pyrite-type PdAs2, (100) slab
functional: RPBE
remark: on (100), nearest to As, at a higher saddle than the lowest, with the bond at 1.33 Å
transition-state energy ETS for dissociative adsorption of O2 with the RPBE functional: 0.10 eV

Tc-Ni-Pd compound Tc3NiPd2 (space group P21/m), (010) slab
functional: RPBE
remark: on (010), nearest to Tc, at a higher saddle than the lowest, with the bond at 1.30 Å
transition-state energy ETS for dissociative adsorption of O2 with the RPBE functional: -0.63 eV